DFT results

optB88-vdW run on kesterite copper zinc germanium sulfide [I4̄], rhodium-on-copper substitution (RhCu) (site 1 of 2), site fraction 1/10 finished: net spin moment of the cell = 2 μB, largest spin moment on one atom = 1.188 μB
PBEsol+D3 run on Sr2AlBiO6 [P21/c], neutral Bi vacancy, 40-atom cell finished: net spin moment of the cell = 5 μB, largest spin moment on one atom = 0.664 μB
GGA-PBEsol run on RbCdInCl6 [P312], neutral H interstitial, 27-atom cell finished: net spin moment of the cell = 1 μB, largest spin moment on one atom = 0.318 μB
r²SCAN+rVV10 run on InCoF6 [R-3], neutral Co-on-In antisite, 32-atom cell finished: net spin moment of the cell = 20 μB, largest spin moment on one atom = 3.238 μB
EV93 run on orthorhombic potassium silver carbonate [Pcca], neutral carbon vacancy (VC), 24-atom supercell finished: net spin moment of the cell = 2 μB, largest spin moment on one atom = 0.938 μB
MN15-L run on CrTiHfN3 [P3m1], neutral Hf vacancy, 24-atom cell (remark: not the ground state; doubtful) finished: net spin moment of the cell = 10.85 μB
OFR2 run on β-aluminum titanate, manganese-on-titanium substitution (MnTi), site fraction 1/6 finished: net spin moment of the cell = 3 μB, largest spin moment on one atom = 2.648 μB
r²SCAN+D3(BJ)-ATM run on trigonal ordered Sn₀.₄₃₇₅Ge₀.₅₆₂₅ [P3m1], neutral germanium vacancy (VGe) (site 9 of 9), 48-atom supercell (remark: doubtful: the moment doesn't fit the electron count, so bands are partly filled on this k-mesh) finished: net spin moment of the cell = 0.667 μB, largest spin moment on one atom = 0.096 μB
GGA-PBEsol run on AgPbBr3 [Pm], neutral Br vacancy (site 1 of 3), 35-atom cell finished: net spin moment of the cell = 1 μB, largest spin moment on one atom = 0.179 μB
r²SCAN+D3(BJ) run on monoclinic ordered CuIn₀.₅Al₀.₅SSe [C2], neutral aluminum vacancy (VAl), 32-atom supercell (remark: doubtful: the moment doesn't fit the electron count, so bands are partly filled on this k-mesh) finished: net spin moment of the cell = 0.675 μB, largest spin moment on one atom = 0.057 μB
r²SCAN run on SnSi2N4 [Cc], neutral Sn vacancy, 28-atom cell finished: net spin moment of the cell = 4 μB
GGA-PBEsol run on monoclinic AgInGa₄Te₈ [C2], cadmium-on-gallium substitution (CdGa) (site 2 of 3), x_Cd = 25% (remark: doubtful) finished: net spin moment of the cell = 0.390 μB, largest spin moment on one atom = 0.057 μB
LDA run on monoclinic MgMnF₄ [P2₁/c], bromine-on-fluorine substitution (BrF) (next to 1 Mg and 2 Mn), site fraction 1/24 finished: net spin moment of the cell = 0.000 μB, largest spin moment on one atom = 4.860 μB
DD-RSH-CAM run on Na2PbMnCl6 [R3], Cr substituting for Mn, 1 in 4 finished: net spin moment of the cell = 19 μB, largest spin moment on one atom = 4.678 μB
GGA-PBEsol run on Pb4SSe3 [P4/mmm], As substituting for Se (site 2 of 2), 1 in 12 (remark: doubtful) finished: net spin moment of the cell = 0.253 μB, largest spin moment on one atom = 0.042 μB
r²SCAN run on monoclinic La₄LuScO₉ [Cm], phosphorus-on-oxygen substitution (PO) (site 1 of 9), site fraction 1/18 finished: net spin moment of the cell = 1 μB, largest spin moment on one atom = 0.525 μB
BLYP run on β-zinc diphosphide [P2₁/c], bromine-on-zinc substitution (BrZn) (site 1 of 2), site fraction 1/16 (remark: doubtful) finished: net spin moment of the cell = 0.243 μB, largest spin moment on one atom = 0.034 μB
r²SCAN+rVV10 run on MnSn₂O₂Cl₂, tellurium-on-chlorine substitution (TeCl) in a sheet, site fraction 1/10 (remark: not the ground state) finished: net spin moment of the cell = 24 μB, largest spin moment on one atom = 4.310 μB
AM05 run on SrTiP2O8 [C2/c], Cl substituting for O (site 4 of 4), 3.12% Cl finished: net spin moment of the cell = 1 μB, largest spin moment on one atom = 0.384 μB
GGA-PBEsol run on Li2O [Fm-3m], Ge substituting for O, 1 in 16 finished: net spin moment of the cell = 2 μB
GGA-PBEsol run on trigonal FrMnO₆At [P312], neutral francium self-interstitial (Frᵢ), 27-atom supercell (remark: not the ground state) finished: net spin moment of the cell = 8 μB, largest spin moment on one atom = 2.188 μB
GGA-PBEsol run on hexagonal BaHSI [P6₃mc], neutral hydrogen vacancy (VH), 32-atom supercell finished: net spin moment of the cell = 1 μB
r²SCAN run on Sr2SbBr [R-3m], neutral Sb vacancy, 28-atom cell (remark: doubtful) finished: net spin moment of the cell = 0.249 μB, largest spin moment on one atom = 0.003 μB
r²SCAN+D3(BJ) run on geikielite (MgTiO3) [R-3], Au substituting for Mg, 1 in 8 finished: net spin moment of the cell = 1 μB, largest spin moment on one atom = 0.496 μB
r²SCAN+D3(BJ) run on ZrO2 [C2/m], neutral Zr vacancy (site 2 of 2), 36-atom cell finished: net spin moment of the cell = 4 μB, largest spin moment on one atom = 0.805 μB
r²SCAN run on trigonal KAgHfF₆ [P312], neutral silver self-interstitial (Agᵢ), 27-atom supercell finished: net spin moment of the cell = 1 μB, largest spin moment on one atom = 0.216 μB
r²SCAN run on Cu3Au-type Ni₃Sn, ruthenium-on-tin substitution (RuSn), site fraction 1/8 (remark: doubtful) finished: net spin moment of the cell = 5.95 μB
AM05 run on trigonal Na₆OTe₂ [P3̄m1], neutral sodium vacancy (VNa), 27-atom supercell (remark: doubtful: the moment doesn't fit the electron count, so bands are partly filled on this k-mesh) finished: net spin moment of the cell = 0.783 μB, largest spin moment on one atom = 0.142 μB
LDA run on NaHSe [Ama2], As substituting for Se, 1 in 16 finished: net spin moment of the cell = 1 μB, largest spin moment on one atom = 0.352 μB
GGA-PBEsol run on triclinic Fe₃Al₂Si₃ [P1̄], tungsten-on-aluminum substitution (WAl) (15-fold site), site fraction 1/8 finished: net spin moment of the cell = 1 μB, largest spin moment on one atom = 0.218 μB
GGA-PBEsol run on hexagonal NbMoCo₄ [P6̄m2], zinc-on-cobalt substitution (ZnCo) (site 2 of 3), site fraction 1/24 finished: net spin moment of the cell = 0.000 μB, largest spin moment on one atom = 0.000 μB
r²SCAN+D4 run on hexagonal Al₃AsSb₂ [P6₃mc], neutral antisite aluminum on the arsenic sublattice (AlAs), 48-atom supercell (remark: doubtful: the moment doesn't fit the electron count, so bands are partly filled on this k-mesh) finished: net spin moment of the cell = 1.778 μB, largest spin moment on one atom = 0.307 μB